DFT results

- Y4O3I4 (No. 25): the study of doping limits (r2SCAN+rVV10, against HSE06's band edges) VBM-referenced Fermi energy at the hole-doping limit -0.26 eV, n-type doping limit below the conduction band minimum -0.27 eV
- HgInAsSe (No. 160): the study of doping limits (r2SCAN+rVV10, against HSE06's band edges) VBM-referenced Fermi energy at the hole-doping limit 0.77 eV
- Sm2ZnNiO6 (No. 14): the study of doping limits (r2SCAN, against HSE06's band edges) VBM-referenced Fermi energy at the hole-doping limit 1.12 eV, n-type doping limit below the conduction band minimum 0.10 eV, doping limit (lesser of n-type and p-type) 0.10 eV
- InAl3Sb4 (No. 31): the study of doping limits (r2SCAN+rVV10, against HSE06's band edges) VBM-referenced Fermi energy at the hole-doping limit -0.68 eV, n-type doping limit below the conduction band minimum -0.08 eV